DFT results

When Ni(C2H8N2)(C2O4) (space group C2/m) is calculated with hybrid DFT (HSE06), the calculated layer band gap is 4.48 eV.

We ran r2SCAN+rVV10 on Nb3SeCl7 (space group P3m1) and found that its calculated layer band gap is 1.03 eV.

We ran hybrid DFT (HSE06) on BeBrF (space group P2_1/c) and found that its calculated layer band gap is 7.18 eV.

When ThTe2I2 (space group C2/m) is calculated with hybrid DFT (HSE06), the calculated layer band gap is 2.23 eV.

When LaYGeCl2 (space group P3m1) is calculated with hybrid DFT (HSE06), the calculated layer band gap is 0.69 eV.

We ran hybrid DFT (HSE06) on C12H10Cl2Cu2N2 (space group P2_1/c) and found that its calculated layer band gap is 1.05 eV.

When bismuth oxybromide (BiOBr) (space group P4/nmm) is calculated with hybrid DFT (HSE06), the calculated layer band gap is 3.38 eV.

When YPSe2S2 (space group P-1) is calculated with r2SCAN+rVV10, the calculated layer band gap is 2.37 eV.

When HfTeS4 (space group P2/m) is calculated with r2SCAN+rVV10, the calculated layer band gap is 1.48 eV, the calculated layer least direct gap is 1.50 eV and the calculated layer band gap with spin-orbit coupling is 1.38 eV.

When platinum disulfide (PtS2) (space group P2_1/c) is calculated with r2SCAN+rVV10, the calculated layer band gap is 2.21 eV, the calculated layer least direct gap is 2.22 eV and the calculated layer band gap with spin-orbit coupling is 2.16 eV.

We ran hybrid DFT (HSE06) on AuAlS2 (space group C2/c) and found that its calculated layer band gap is 4.08 eV.

We ran hybrid DFT (HSE06) on RuOF2 (space group Pca2_1) and found that its calculated layer band gap is 2.22 eV.

When SnNbF7 (space group P21/m) is calculated with r2SCAN+rVV10, the calculated layer band gap is 3.99 eV, the calculated layer least direct gap is 4.06 eV and the calculated layer band gap with spin-orbit coupling is 3.96 eV.

We ran hybrid DFT (HSE06) on PO2 (space group P2_1/m) and found that its calculated layer band gap is 6.47 eV.

We ran r2SCAN+rVV10 on hafnium molybdate (HfMo2O8) (space group P-31c) and found that its calculated layer band gap is 4.09 eV and its calculated layer band gap with spin-orbit coupling is 4.03 eV.

We ran hybrid DFT (HSE06) on Pb3MgBr8 (space group R-3m) and found that its calculated layer band gap is 3.80 eV.